With r²SCAN+rVV10, we obtain for one Cl2 molecule in GeS2 glass (at one cell's bottleneck, centred 1.91 Å from the nearest atom of the undisturbed glass, closest contact Cl to S 3.06 Å, at the transition state) (remark: a learned potential made the glass; for the intact gas, which may also react with the glass) a rigid-host harmonic ω_max of the guest of 520 cm⁻¹, a guest harm. vib. freq. (2nd highest, glass fixed) of 150 cm⁻¹, a 3rd highest harmonic vibrational wavenumber of the guest in the rigid glass of 120 cm⁻¹, a harmonic wavenumber ν̃ of the 4th highest guest mode in a rigid glass matrix of 90 cm⁻¹ and a harmonic wavenumber ν̃ of the 5th highest guest mode in a rigid glass matrix of 80 cm⁻¹.